DFT results

With r2SCAN meta-GGA, we obtain for the Ga-Sr pair (Ga_Hf–Sr_Hf) in HfO4Zr in Pc, No. 7 (polar orthorhombic, layer-by-layer Hf/Zr ordering on (001), defect charge -3) (remark: such values missed their lab check) an initial-state O 1s binding-energy shift from the perfect crystal (one atom 4.1 Å from the defect's centre, the lower in value of 2 sorts there) of -0.83 eV and an initial-state O 1s binding-energy shift from the perfect crystal (one atom 4.1 Å from the defect's centre, the higher in value of 2 sorts there) of -0.75 eV.

With r2SCAN meta-GGA, we obtain for the C-Y pair (C_O–Y_Hf) in m-HfO2 (net charge +3, at the O lattice position having 3 Hf atoms 2.04 to 2.14 Å away) (remark: such values missed their lab check) an initial-state O 1s binding-energy shift from the perfect crystal (one atom 3.2 Å from the defect's centre, the 3rd highest in value of 3 sorts there) of 0.59 eV, an initial-state O 1s binding-energy shift from the perfect crystal (one atom 3.2 Å from the defect's centre, the 2nd highest in value of 3 sorts there) of 0.69 eV, an initial-state O 1s binding-energy shift from the perfect crystal (one atom 3.2 Å from the defect's centre, the highest in value of 3 sorts there) of 1.00 eV, an initial-state O 1s binding-energy shift from the perfect crystal (one atom 3.3 Å from the defect's centre) of 0.59 eV, an initial-state O 1s binding-energy shift from the perfect crystal (one atom 3.7 Å from the defect's centre, the lower in value of 2 sorts there) of 0.36 eV and an initial-state O 1s binding-energy shift from the perfect crystal (one atom 3.7 Å from the defect's centre, the higher in value of 2 sorts there) of 0.77 eV.

With r2SCAN meta-GGA, we obtain for the Ge-Zr pair (Ge_Y–Zr_Y) in cubic O3Y2 in Ia-3, No. 206 (defect charge 0, sites: Y (6 × O at 2.28 Å) and Y (6 × O at 2.25–2.33 Å)) (remark: such values missed their lab check) an initial-state O 1s binding-energy shift from the perfect crystal (one atom 1.6 Å from the defect's centre, the lower in value of 2 sorts there) of -0.18 eV, an initial-state O 1s binding-energy shift from the perfect crystal (one atom 1.6 Å from the defect's centre, the higher in value of 2 sorts there) of -0.05 eV, an initial-state O 1s binding-energy shift from the perfect crystal (one atom 2.6 Å from the defect's centre) of 0.39 eV, an initial-state O 1s binding-energy shift from the perfect crystal (one atom 3.0 Å from the defect's centre) of 0.07 eV, an initial-state O 1s binding-energy shift from the perfect crystal (one atom 3.1 Å from the defect's centre) of 0.19 eV and an initial-state O 1s binding-energy shift from the perfect crystal (one atom 3.3 Å from the defect's centre) of -0.62 eV.

Calculations on the B-vacancy pair (B_Mg–Va_O) in MgO in Fm-3m, No. 225 (net charge +1 e) with r2SCAN meta-GGA (remark: such values missed their lab check) yield an initial-state O 1s binding-energy shift from the perfect crystal (mean over 2 atoms 2.0 Å from the defect's centre) of 2.09 eV, an initial-state O 1s binding-energy shift from the perfect crystal (one atom 2.7 Å from the defect's centre) of 0.55 eV, an initial-state O 1s binding-energy shift from the perfect crystal (mean over 2 atoms 2.9 Å from the defect's centre) of -0.41 eV, an initial-state O 1s binding-energy shift from the perfect crystal (one atom 3.4 Å from the defect's centre) of 0.42 eV, an initial-state O 1s binding-energy shift from the perfect crystal (one atom 3.6 Å from the defect's centre, the lower in value of 2 sorts there) of -0.51 eV and an initial-state O 1s binding-energy shift from the perfect crystal (one atom 3.6 Å from the defect's centre, the higher in value of 2 sorts there) of 0.51 eV.

Calculations on the Ge-O pair (Ge_La–O_i) in hexagonal La2O3 (net charge -1, at the O lattice position having 4 La atoms 2.37 to 2.45 Å away) with r2SCAN meta-GGA (remark: such values missed their lab check) yield an initial-state O 1s binding-energy shift from the perfect crystal (mean over 3 atoms 1.8 Å from the defect's centre) of 0.67 eV, an initial-state O 1s binding-energy shift from the perfect crystal (one atom 2.3 Å from the defect's centre) of -0.31 eV, an initial-state O 1s binding-energy shift from the perfect crystal (one atom 2.7 Å from the defect's centre) of -0.14 eV, an initial-state O 1s binding-energy shift from the perfect crystal (mean over 2 atoms 3.8 Å from the defect's centre) of -0.44 eV and an initial-state O 1s binding-energy shift from the perfect crystal (one atom 5.1 Å from the defect's centre) of -0.43 eV.

Calculations on Re incorporated on the Zr sublattice (Re_Zr) in monoclinic O2Zr in P2_1/c, No. 14 (net charge +3 e) with r2SCAN meta-GGA (remark: such values missed their lab check) yield an initial-state O 1s binding-energy shift from the perfect crystal (one atom 2.2 Å from the defect's centre, the higher in value of 2 sorts there) of 1.09 eV and an initial-state O 1s binding-energy shift from the perfect crystal (one atom 3.7 Å from the defect's centre) of 0.47 eV.

Calculations on the Sn-Na pair (Sn_Si–Na_i) in alpha-quartz O2Si in P3_221, No. 154 (net charge +1 e) with r2SCAN meta-GGA (remark: such values missed their lab check) yield an initial-state O 1s binding-energy shift from the perfect crystal (one atom 3.0 Å from the defect's centre) of 1.17 eV, an initial-state Si 2p binding-energy shift from the perfect crystal (one atom 3.3 Å from the defect's centre) of 1.04 eV, an initial-state Si 2p binding-energy shift from the perfect crystal (one atom 3.4 Å from the defect's centre) of 1.08 eV, an initial-state O 1s binding-energy shift from the perfect crystal (one atom 3.4 Å from the defect's centre) of 1.25 eV, an initial-state O 1s binding-energy shift from the perfect crystal (one atom 3.6 Å from the defect's centre) of 0.94 eV and an initial-state O 1s binding-energy shift from the perfect crystal (one atom 4.0 Å from the defect's centre) of 1.15 eV.

Calculations on the Al-P pair (Al_Si–P_Si) in zircon (O4SiZr) (net charge 0 e) with r2SCAN meta-GGA (remark: such values missed their lab check) yield an initial-state O 1s binding-energy shift from the perfect crystal (one atom 1.8 Å from the defect's centre) of 0.88 eV, an initial-state O 1s binding-energy shift from the perfect crystal (one atom 1.9 Å from the defect's centre) of -0.65 eV, an initial-state O 1s binding-energy shift from the perfect crystal (mean over 2 atoms 2.0 Å from the defect's centre) of 0.90 eV, an initial-state O 1s binding-energy shift from the perfect crystal (mean over 2 atoms 2.1 Å from the defect's centre) of -0.69 eV, an initial-state O 1s binding-energy shift from the perfect crystal (one atom 3.3 Å from the defect's centre) of 0.92 eV and an initial-state O 1s binding-energy shift from the perfect crystal (one atom 3.5 Å from the defect's centre) of -0.72 eV.